First-principles data

| compound | space group | method | DOS near E<sub>F</sub> (about ±0.4 eV) [states/eV per atom] |
|---|---|---|---|
| Al<sub>4</sub>Cu<sub>2</sub>Nb<sub>3</sub> | C2/m | SG4 | 0.600 |